{"formula": "a single Rh adatom at a close-packed step of Pt(100)", "xc": "r2SCAN+rVV10", "remark": "functionals disagree on its spin", "distance to the nearest Pt atom at the step's foot [Å]": 2.58, "QTAIM charge at the foot of the step [e]": 0.30, "magnitude of the Hirshfeld spin moment at the step's foot [μ_B]": 1.36}